Calculated properties

Task: estimate the DFT-HSE06 result for oxygen vacancy (V_O) in amorphous indium gallium tin oxide with In:Ga:Sn = 4:1:1 (average of 4 O sites with 3 nearest-neighbor In) (remark: a learned potential made the glass; probably too shallow; leaves out levels buried in the valence band; some of its traps are shallow in r2SCAN, and may ionise in a larger cell).
Answer: filled Kohn-Sham defect level relative to the conduction band minimum, charge 0 -0.85 eV

Task: estimate the DFT-r2SCAN result for a-In-Sn-O (In:Sn = 1:1) containing an H_i defect (average over sites) (remark: a learned potential made the glass; not checked against measurements; leaves out levels buried in the valence band, so may be too shallow; some of its traps are shallow in r2SCAN, and may ionise in a larger cell).
Answer: filled Kohn-Sham defect level relative to the conduction band minimum, charge -1, as a hydroxyl beside two trapped electrons -0.10 eV

Q: What does DFT-HSE06 give for V_O in amorphous In-Si-O (In:Si = 5:1 at. ratio) (averaged over 12 sites with 2 In and 1 Si around the O site) (remark: a learned potential made the glass; probably too shallow; leaves out levels buried in the valence band; some of its traps are shallow in r2SCAN, and may ionise in a larger cell)?
A: The filled Kohn-Sham defect level relative to the conduction band minimum, charge 0 is -1.46 eV.

Task: estimate the DD-PBE0 result for H interstitial in amorphous In-W-Zn-O (In:W:Zn = 3:1:2) (average over sites) (remark: a learned potential made the glass; not checked against measurements; leaves out levels buried in the valence band, so may be too shallow).
Answer: filled Kohn-Sham defect level relative to the conduction band minimum, charge -1, as a hydroxyl beside two trapped electrons -2.22 eV

Q: What does DFT-r2SCAN give for the V_O+H complex in a-InZnO with In:Zn = 5:1 (average over sites) (remark: a learned potential made the glass; not checked against measurements; leaves out levels buried in the valence band, so may be too shallow; some of its traps are shallow in r2SCAN, and may ionise in a larger cell)?
A: The filled Kohn-Sham defect level relative to the conduction band minimum, charge -1 is -0.03 eV.

Q: What does DD-PBE0 give for the V_O+H complex in a-InHfO with In:Hf = 5:1 (average over sites) (remark: a learned potential made the glass; not checked against measurements; leaves out levels buried in the valence band, so may be too shallow; some of its traps are shallow in r2SCAN, and may ionise in a larger cell)?
A: The filled Kohn-Sham defect level relative to the conduction band minimum, charge -1 is -1.32 eV.

Q: What does DD-PBE0 give for an O vacancy in amorphous Sn-Zn oxide (Sn:Zn = 1:2) (mean over sites) (remark: a learned potential made the glass; leaves out levels buried in the valence band, so may be too shallow; some of its traps are shallow in r2SCAN, and may ionise in a larger cell)?
A: The filled Kohn-Sham defect level relative to the conduction band minimum, charge 0 is -2.14 eV.